First-principles data

We ran transition-state theory on ωB97M-V//r2SCAN+rVV10 on aniline adsorbed on (101) surface of α-cristobalite SiO$_{2}$ with 4.9 Si–H bonds per nm² (surface cell area 1.63 nm²) (remark: not checked against measurements) and found that its log10 of the rate constant of molecular desorption in s⁻¹ (150 °C) is 11.8 and its log10 of the rate constant of molecular desorption in s⁻¹ (250 °C) is 12.7.